Compound; Symmetry; System; Theory; Result
InGaAl2Se6; R3; strained +3.38% in shear between [0001] and [1-100]; GGA-PBEsol; "strain energy 1.966 meV per atom; stress in shear 0.851 GPa"
Co4NiSi10; I4/m; -1.5% biaxial strain in the (001) plane; PET-OMat-S (machine-learned potential); "strain energy 3.856 meV per atom; mean biaxial stress (tension positive) -3.145 GPa"